Calculated properties

With GGA-PBEsol, we obtain for monoclinic LuSbAs [No. 5] a minimum first-shell distance around As of 2.656 angstrom and a maximum distance from As to its first-shell neighbors of 3.215 angstrom.

Calculations on BaMnAsCl [Cm] with rev-vdW-DF2 yield a minimum first-shell distance around As of 2.556 angstrom and a maximum distance from As to its first-shell neighbors of 2.608 angstrom.